DFT results

- 3R-MoS2 (R3m), interstitial Ta: r²SCAN+rVV10 with HSE06 band edges (remark: a lower state may be missing; spin-orbit coupling matters here, and is left out; less sure for a partly filled d or f shell; may be too deep; only probably shallow) ε(+1/0) − E_v 1.29 eV, E_c − ε(+1/0) 0.14 eV
- elementary step NH2NH* → NHNH* + H* on F-covered Ru(0001) with 9.8 preadsorbed F atoms per nm², periodic surface cell of 1.02 square nanometres: rev-vdW-DF2 d_TS(N-H), breaking bond 1.58 Å, rigid-slab imaginary frequency at the first-order saddle point, given as a positive number 1167 cm-1, net Bader charge on the adsorbate in the activated complex -0.05 e, ΔZPE‡ (forward) -0.26 eV